compound  system  functional  zero-point correction to the adsorption energy before reaction [eV]
β-Si3N4(0001) with NH2 at 6.0 × 10¹⁴ cm⁻² and NH at 6.0 × 10¹⁴ cm⁻²  reaction Al-N-H* + AlMe3 → Al-N-AlMe2* + CH4 (next cycle's ligand exchange; following N-H* + AlMe3 → N-AlMe2* + CH4 and then N-AlMe2* + NH3 → N-AlMe(NH2)* + CH4 and then N-AlMe(NH2)* + NH3 → N-Al(NH2)2* + CH4; the grafted Al is bonded to one N and two NH2 of the surface), calculated in a cell of 1.50 square nanometers  r2SCAN+rVV10  0.06